Relaxed structures from a DFT study of interstitial Na at the perfect basal screw dislocation in GaN (P63mc)

They can include metastable forms and reference structures, such as a clean host or a free molecule. Learned potentials proposed many of the starting structures, and made any amorphous part.

The defect in the dipole's cell (Ga288N288Na, charge +1), relaxed in r2SCAN:
577
Lattice="16.6421 -15.5336 1.5917 16.5744 15.5336 -1.592 0 0 12.7345" pbc="T T T"
N 23.264 7.515 -0.733
Ga 10.364 8.083 -0.618
N 12.205 7.453 -0.468
Ga 21.409 8.123 -0.522
N 21.433 10.061 -0.5
Ga 12.207 10.67 -0.484
N 21.437 4.878 -0.395
Ga 12.217 5.502 -0.407
N 17.738 7.456 -0.403
Ga 15.896 8.091 -0.393
N 15.901 10.041 -0.401
Ga 17.74 10.679 -0.397
N 15.901 4.865 -0.3
Ga 17.734 5.506 -0.307
N 17.736 12.629 -0.327
Ga 15.898 13.262 -0.303
N 12.197 2.267 -0.17
N 23.088 2.153 -0.094
N 17.709 2.271 -0.097
Ga 15.88 2.914 -0.122
Ga 21.366 2.916 -0.112
Ga 24.483 3.304 -0.047
Ga 17.743 0.322 0.148
N 26.103 2.296 0.142
N 15.915 -0.318 0.157
Ga 12.234 0.323 0.191
N 3.865 2.272 0.203
Ga 29.782 2.917 0.154
N 17.759 -2.909 0.342
Ga 15.923 -2.267 0.312
N 21.399 -0.359 0.262
N 12.245 -2.905 0.391
N 10.424 -0.317 0.382
Ga 23.195 0.269 0.362
Ga 10.412 -2.257 0.53
Ga 21.435 -2.304 0.456
N 10.411 -5.469 0.635
Ga 7.61 2.904 0.562
N 7.614 4.853 0.615
Ga 26.133 5.587 0.572
Ga 23.305 -4.854 0.677
N 23.292 -2.892 0.665
N 24.284 4.956 0.827
N 27.009 -5.495 0.949
Ga 6.701 -4.837 0.928
Ga 24.211 8.098 0.865
N 6.691 -2.889 0.958
Ga 9.443 5.49 0.972
N 9.43 7.444 0.959
Ga 27.01 -2.269 1.06
N 20.502 7.456 1.085
Ga 13.134 8.086 1.13
N 13.138 10.036 1.111
Ga 20.504 10.682 1.115
N 28.844 -2.91 1.2
Ga 4.854 -2.269 1.17
N 27.012 -0.301 1.195
N 13.143 4.862 1.208
Ga 20.49 5.507 1.207
N 14.974 7.454 1.199
Ga 18.658 8.093 1.182
N 18.666 10.042 1.185
Ga 14.976 10.673 1.192
Ga 6.645 0.352 1.312
N 9.39 2.252 1.252
N 18.658 4.865 1.291
Ga 14.977 5.503 1.277
N 14.973 12.624 1.272
Ga 18.661 13.265 1.272
N 4.838 -0.321 1.385
N 32.538 -0.322 1.442
Ga 28.847 0.317 1.386
Ga 13.126 2.915 1.412
Ga 1.153 0.324 1.471
N 14.955 2.271 1.482
N 20.41 2.251 1.487
Ga 18.607 2.911 1.488
N 15.024 -13.268 1.701
Ga 18.688 -12.615 1.741
Ga 14.989 0.323 1.73
N 28.821 2.268 1.719
N 13.165 -0.318 1.798
N 18.655 -0.331 1.769
Ga 20.482 0.309 1.819
Ga 4.798 2.924 1.835
N 18.702 -10.666 1.903
Ga 15.036 -10.027 1.902
N 15.003 -2.908 1.917
Ga 18.675 -2.279 1.933
Na 24.456 1.976 1.873
Ga 27.021 2.94 1.883
N 13.196 -10.671 1.952
Ga 20.539 -10.025 1.997
N 15.015 -8.08 1.983
Ga 13.182 -7.433 2.045
Ga 18.694 -7.448 2.009
N 18.687 -5.502 2.007
Ga 15.011 -4.854 1.994
N 20.507 -2.94 2.036
Ga 13.168 -2.264 1.959
Ga 9.442 0.325 1.964
N 6.591 2.241 2.024
N 20.534 -8.077 2.1
N 13.171 -5.491 2.067
Ga 20.527 -4.882 2.086
N 24.259 -0.313 2.149
N 27.005 4.871 2.126
N 9.492 -8.031 2.197
Ga 9.475 -4.843 2.247
N 9.462 -2.899 2.161
Ga 6.665 5.486 2.196
Ga 24.235 -7.452 2.312
N 24.24 -5.495 2.289
Ga 24.229 -2.265 2.282
N 7.636 -5.489 2.497
Ga 26.076 -4.86 2.529
Ga 7.639 -2.25 2.541
Ga 23.271 5.417 2.541
N 23.28 7.392 2.459
N 26.068 -2.9 2.619
N 10.387 4.853 2.604
Ga 10.365 8.08 2.564
N 12.206 7.452 2.716
Ga 21.441 8.074 2.66
N 21.443 10.029 2.682
Ga 12.213 10.659 2.7
N 3.924 -2.903 2.763
Ga 29.778 -2.276 2.816
N 7.684 -0.31 2.755
Ga 10.374 2.91 2.842
N 21.428 4.839 2.784
Ga 12.217 5.501 2.776
N 17.737 7.455 2.781
Ga 15.896 8.089 2.79
N 15.901 10.039 2.782
Ga 17.74 10.676 2.786
Ga 26.097 0.234 2.867
N 15.897 4.864 2.884
Ga 17.732 5.505 2.877
N 17.737 12.626 2.855
Ga 15.9 13.26 2.878
N 2.081 -0.32 3.036
N 29.776 -0.321 2.966
Ga 3.905 0.337 3.024
Ga 31.612 0.316 3.047
N 12.197 2.266 3.014
N 17.686 2.268 3.098
Ga 15.865 2.914 3.065
Ga 21.295 2.882 3.079
N 17.767 -13.264 3.31
Ga 15.942 -12.622 3.31
N 15.906 -0.322 3.343
Ga 17.732 0.319 3.336
N 22.927 2.069 3.271
Ga 29.758 2.91 3.335
Ga 12.233 0.322 3.375
N 3.866 2.271 3.386
N 15.946 -10.673 3.48
Ga 17.782 -10.03 3.501
N 17.756 -2.915 3.531
Ga 15.92 -2.27 3.498
N 21.361 -0.408 3.458
N 26.01 2.233 3.452
N 21.466 -10.66 3.591
Ga 12.279 -10.021 3.572
N 12.249 -8.077 3.64
N 17.772 -8.083 3.594
Ga 15.936 -7.443 3.578
N 15.928 -5.496 3.588
Ga 17.768 -4.862 3.592
N 12.243 -2.911 3.575
Ga 21.419 -2.327 3.642
N 10.423 -0.32 3.565
Ga 21.465 -7.451 3.71
N 21.463 -5.5 3.699
Ga 12.249 -4.852 3.666
Ga 10.41 -2.261 3.714
Ga 23.164 0.243 3.664
Ga 7.611 2.903 3.746
Ga 10.416 -7.424 3.796
N 10.408 -5.484 3.826
N 7.614 4.852 3.799
Ga 26.054 5.492 3.774
N 23.302 -8.094 3.881
Ga 23.302 -4.863 3.862
N 23.282 -2.908 3.856
Ga 24.202 8.074 4.033
N 27.012 -5.499 4.131
Ga 6.7 -4.845 4.111
N 6.69 -2.895 4.142
N 24.228 4.831 4.145
N 9.431 7.443 4.143
Ga 9.443 5.489 4.156
Ga 27.024 -2.305 4.261
N 20.505 7.447 4.27
Ga 13.135 8.083 4.315
N 13.14 10.033 4.297
Ga 20.507 10.673 4.29
N 28.86 -2.925 4.385
Ga 4.855 -2.27 4.354
N 27.053 -0.355 4.426
N 9.39 2.251 4.436
Ga 24.117 2.893 4.373
N 13.143 4.862 4.393
Ga 20.496 5.498 4.382
N 14.976 7.453 4.383
Ga 18.662 8.088 4.363
N 18.668 10.038 4.368
Ga 14.979 10.67 4.376
Ga 6.645 0.351 4.495
N 18.655 4.868 4.475
Ga 14.977 5.503 4.463
N 14.981 12.62 4.456
Ga 18.663 13.262 4.454
N 4.839 -0.322 4.568
N 32.541 -0.323 4.62
Ga 28.865 0.309 4.582
Ga 13.122 2.915 4.599
Ga 1.156 0.323 4.651
N 14.95 2.271 4.674
N 20.355 2.253 4.705
Ga 18.575 2.916 4.686
N 15.008 -13.268 4.88
Ga 18.69 -12.616 4.923
Ga 14.985 0.322 4.918
N 28.822 2.258 4.911
N 13.162 -0.32 4.983
N 18.641 -0.335 4.961
Ga 20.461 0.317 4.992
Ga 4.799 2.924 5.018
Ga 26.996 2.905 5.031
N 13.189 -10.678 5.136
N 18.703 -10.667 5.086
Ga 15.028 -10.031 5.084
N 15 -2.91 5.103
Ga 13.165 -2.266 5.143
Ga 18.672 -2.28 5.121
Ga 9.442 0.324 5.147
Ga 20.539 -10.026 5.181
N 15.012 -8.083 5.167
Ga 13.178 -7.44 5.228
Ga 18.695 -7.446 5.193
N 18.688 -5.5 5.194
Ga 15.009 -4.856 5.178
N 20.507 -2.93 5.243
N 6.591 2.24 5.207
N 20.534 -8.079 5.286
N 13.17 -5.496 5.251
Ga 20.529 -4.875 5.28
N 9.46 -2.902 5.346
N 24.281 -0.348 5.31
N 27.008 4.848 5.314
N 9.469 -8.092 5.386
Ga 9.47 -4.848 5.429
Ga 6.665 5.486 5.381
Ga 24.234 -7.457 5.496
N 24.239 -5.501 5.474
Ga 24.24 -2.289 5.465
N 7.634 -5.506 5.674
Ga 26.078 -4.877 5.716
Ga 7.638 -2.252 5.723
Ga 23.259 5.503 5.742
N 23.271 7.444 5.658
N 26.07 -2.927 5.808
N 10.387 4.853 5.789
Ga 10.366 8.077 5.75
Ga 21.428 8.09 5.845
N 3.925 -2.909 5.943
N 7.683 -0.312 5.938
N 12.208 7.45 5.901
N 21.438 10.039 5.867
Ga 12.213 10.662 5.883
Ga 29.788 -2.282 6
Ga 26.049 0.298 5.996
Ga 10.373 2.91 6.027
N 21.435 4.861 5.975
Ga 12.217 5.5 5.961
N 17.74 7.456 5.965
Ga 15.898 8.089 5.974
N 15.903 10.039 5.967
Ga 17.742 10.675 5.968
N 17.74 12.625 6.039
N 23.156 2.213 6.082
N 15.899 4.866 6.069
Ga 17.734 5.508 6.062
Ga 15.903 13.259 6.062
N 2.082 -0.322 6.219
N 29.8 -0.33 6.151
Ga 3.906 0.336 6.207
Ga 31.627 0.316 6.23
N 12.196 2.266 6.2
Ga 21.362 2.901 6.199
N 17.678 2.27 6.299
Ga 15.861 2.916 6.258
N 17.768 -13.265 6.489
Ga 15.944 -12.621 6.484
N 15.904 -0.322 6.531
Ga 17.729 0.322 6.524
Ga 29.78 2.914 6.499
N 21.433 -0.331 6.631
Ga 12.232 0.322 6.559
N 3.867 2.27 6.568
N 26.023 2.257 6.633
N 15.947 -10.673 6.659
Ga 12.266 -10.028 6.749
Ga 17.783 -10.028 6.683
N 17.754 -2.91 6.72
Ga 15.918 -2.269 6.682
N 10.422 -0.319 6.748
N 21.467 -10.66 6.774
N 12.244 -8.08 6.822
N 17.773 -8.081 6.778
Ga 15.937 -7.442 6.759
N 15.929 -5.495 6.771
Ga 12.245 -4.856 6.846
Ga 17.768 -4.858 6.777
N 12.241 -2.913 6.759
Ga 21.448 -2.282 6.822
Ga 23.244 0.329 6.757
Ga 21.466 -7.45 6.895
N 21.467 -5.499 6.885
Ga 10.41 -2.26 6.895
Ga 7.61 2.904 6.931
Ga 26.079 5.52 6.944
Ga 10.407 -7.437 6.962
N 10.404 -5.492 7.004
Ga 23.303 -4.862 7.047
N 23.29 -2.907 7.042
N 7.614 4.852 6.983
N 23.303 -8.095 7.067
Ga 24.211 8.103 7.219
N 27.015 -5.504 7.319
Ga 6.701 -4.848 7.289
N 6.691 -2.896 7.323
Ga 24.274 2.941 7.333
N 24.247 4.877 7.329
Ga 9.443 5.489 7.341
N 9.431 7.442 7.328
Ga 27.025 -2.286 7.427
Ga 4.855 -2.273 7.535
N 20.504 7.455 7.457
Ga 13.134 8.086 7.499
Ga 18.66 8.093 7.548
N 13.139 10.036 7.482
Ga 20.505 10.68 7.474
N 28.858 -2.921 7.566
N 27.053 -0.331 7.559
N 9.389 2.252 7.62
N 13.143 4.862 7.578
Ga 14.977 5.504 7.647
Ga 20.495 5.507 7.564
N 14.975 7.454 7.567
N 18.667 10.042 7.553
Ga 14.979 10.671 7.559
N 14.979 12.621 7.64
Ga 18.661 13.264 7.639
Ga 28.874 0.306 7.749
Ga 6.644 0.352 7.678
N 18.665 4.867 7.659
N 4.839 -0.323 7.751
N 32.547 -0.324 7.806
Ga 1.16 0.323 7.835
N 20.45 2.273 7.844
Ga 13.122 2.916 7.785
Ga 18.626 2.914 7.849
N 14.949 2.272 7.863
N 15.026 -13.269 8.058
Ga 18.691 -12.615 8.104
N 18.673 -0.32 8.137
Ga 14.984 0.324 8.103
N 28.871 2.257 8.079
N 13.162 -0.319 8.167
Ga 20.497 0.333 8.171
Ga 4.798 2.925 8.202
Ga 27.082 2.928 8.166
N 13.196 -10.674 8.311
N 18.704 -10.666 8.268
Ga 15.033 -10.028 8.263
N 15.013 -8.08 8.349
N 15 -2.908 8.288
Ga 13.165 -2.265 8.325
Ga 18.682 -2.271 8.301
Ga 9.441 0.325 8.331
Ga 20.54 -10.025 8.364
Ga 13.179 -7.436 8.404
Ga 18.698 -7.441 8.376
N 13.17 -5.493 8.432
N 18.695 -5.492 8.376
Ga 15.009 -4.854 8.361
N 20.522 -2.905 8.415
N 6.59 2.24 8.391
N 20.534 -8.078 8.469
Ga 20.535 -4.859 8.458
N 9.462 -2.897 8.527
N 24.298 -0.316 8.464
N 27.03 4.866 8.483
N 9.474 -8.073 8.571
Ga 9.475 -4.841 8.608
Ga 24.245 -2.269 8.635
Ga 6.665 5.488 8.564
Ga 24.236 -7.454 8.68
N 24.243 -5.497 8.657
N 23.275 7.466 8.841
N 7.638 -5.485 8.861
Ga 26.08 -4.865 8.895
Ga 7.639 -2.25 8.905
Ga 23.255 5.536 8.9
Ga 10.365 8.082 8.933
N 26.075 -2.909 8.982
N 10.387 4.854 8.973
Ga 21.424 8.103 9.031
N 3.924 -2.904 9.127
N 7.684 -0.31 9.121
Ga 26.082 0.288 9.136
N 23.167 2.201 9.139
Ga 12.217 5.502 9.145
N 12.206 7.453 9.084
N 17.737 7.456 9.148
N 21.439 10.049 9.052
Ga 12.211 10.666 9.067
Ga 29.786 -2.281 9.182
Ga 10.372 2.911 9.211
N 21.447 4.881 9.164
Ga 17.735 5.506 9.243
Ga 15.896 8.09 9.158
N 15.901 10.04 9.151
Ga 17.739 10.679 9.152
N 17.737 12.628 9.223
Ga 15.899 13.261 9.248
N 29.797 -0.329 9.331
N 15.902 4.865 9.252
N 2.081 -0.32 9.405
Ga 3.905 0.338 9.391
Ga 31.627 0.315 9.413
N 12.195 2.267 9.385
Ga 15.882 2.915 9.434
Ga 21.39 2.929 9.386
N 17.714 2.273 9.464
N 17.775 -13.265 9.672
Ga 15.953 -12.62 9.665
N 15.916 -0.317 9.709
Ga 12.232 0.324 9.743
Ga 17.743 0.325 9.7
N 26.142 2.257 9.749
Ga 29.806 2.917 9.679
N 15.95 -10.671 9.84
N 21.451 -0.315 9.813
N 3.866 2.272 9.753
Ga 12.291 -10.015 9.926
Ga 17.786 -10.026 9.865
Ga 15.939 -7.439 9.941
N 12.243 -2.908 9.942
N 17.76 -2.905 9.897
Ga 15.923 -2.266 9.863
N 10.422 -0.316 9.932
Ga 23.265 0.337 9.928
N 21.466 -10.659 9.958
N 12.252 -8.071 10.005
N 17.774 -8.079 9.959
N 15.932 -5.492 9.953
Ga 17.771 -4.854 9.959
Ga 12.251 -4.849 10.029
Ga 21.455 -2.274 10.005
Ga 10.42 -7.418 10.139
Ga 21.466 -7.447 10.075
N 21.469 -5.495 10.062
Ga 10.411 -2.256 10.078
Ga 7.609 2.905 10.114
Ga 24.457 3.042 10.092
Ga 26.131 5.564 10.117
N 23.303 -8.092 10.25
N 10.409 -5.479 10.186
Ga 23.306 -4.856 10.226
N 23.296 -2.896 10.214
N 7.614 4.854 10.166
Ga 24.218 8.133 10.395
N 27.013 -5.497 10.501
Ga 6.7 -4.833 10.473
N 6.69 -2.885 10.507
N 24.281 4.897 10.491
Ga 9.442 5.492 10.524
N 9.43 7.446 10.511
Ga 27.022 -2.278 10.608
N 20.499 7.462 10.639
N 28.855 -2.915 10.75
Ga 4.854 -2.266 10.718
N 27.043 -0.318 10.738
Ga 13.133 8.088 10.683
Ga 18.654 8.096 10.731
N 13.137 10.039 10.666
N 18.665 10.045 10.736
Ga 14.976 10.673 10.744
Ga 20.501 10.69 10.657
N 9.388 2.252 10.804
N 13.145 4.863 10.76
N 18.663 4.868 10.841
Ga 14.978 5.504 10.829
Ga 20.486 5.514 10.752
N 14.974 7.455 10.751
N 14.974 12.624 10.825
Ga 18.659 13.267 10.823
N 4.838 -0.318 10.935
Ga 28.873 0.304 10.931
Ga 6.645 0.353 10.862
N 32.54 -0.322 10.994
Ga 1.155 0.325 11.021
N 14.958 2.272 11.037
N 20.475 2.281 11.024
Ga 13.128 2.916 10.965
Ga 18.64 2.915 11.032
N 15.042 -13.269 11.241
Ga 18.689 -12.615 11.29
N 13.166 -0.317 11.349
N 18.675 -0.319 11.315
Ga 14.99 0.325 11.282
N 28.902 2.254 11.258
Ga 27.136 2.933 11.35
Ga 15.042 -10.025 11.446
Ga 20.496 0.335 11.352
Ga 4.797 2.925 11.386
N 13.205 -10.67 11.493
N 18.703 -10.665 11.452
Ga 20.539 -10.024 11.547
N 15.017 -8.078 11.532
Ga 15.013 -4.852 11.544
N 15.003 -2.906 11.468
Ga 13.168 -2.262 11.509
Ga 18.684 -2.271 11.482
Ga 9.441 0.326 11.515
Ga 13.185 -7.43 11.589
Ga 18.697 -7.443 11.559
N 13.173 -5.488 11.615
N 18.694 -5.494 11.558
Ga 20.534 -4.865 11.636
N 20.521 -2.915 11.586
N 24.279 -0.31 11.64
N 6.59 2.242 11.575
N 20.535 -8.077 11.651
N 9.463 -2.889 11.71
N 27.042 4.874 11.659
Ga 6.665 5.487 11.747
N 9.483 -8.047 11.751
N 24.241 -5.491 11.84
Ga 9.48 -4.83 11.791
Ga 24.241 -2.272 11.815
Ga 24.235 -7.45 11.863
N 7.642 -5.466 12.042
Ga 26.079 -4.86 12.079
Ga 7.639 -2.247 12.091
Ga 23.207 5.617 12.077
N 26.071 -2.901 12.164
N 10.387 4.854 12.155
N 3.922 -2.897 12.31
N 7.683 -0.308 12.306
Ga 26.057 0.306 12.311
Ga 29.779 -2.277 12.369
Ga 10.374 2.911 12.393
N 29.782 -0.324 12.523
N 2.079 -0.318 12.589
Ga 3.904 0.338 12.576
Ga 31.616 0.316 12.601
N 17.77 -13.264 12.86
Ga 15.947 -12.621 12.858
N 15.947 -10.672 13.029
N 21.466 -10.659 13.141
Ga 12.305 -10.009 13.111
Ga 17.784 -10.029 13.05
N 17.773 -8.081 13.142
Ga 15.938 -7.44 13.127
N 15.93 -5.493 13.137
Ga 17.77 -4.858 13.141
N 12.257 -8.067 13.187
N 21.469 -5.498 13.244
Ga 12.254 -4.845 13.214
Ga 10.428 -7.403 13.328
Ga 21.466 -7.45 13.258
N 23.303 -8.092 13.432
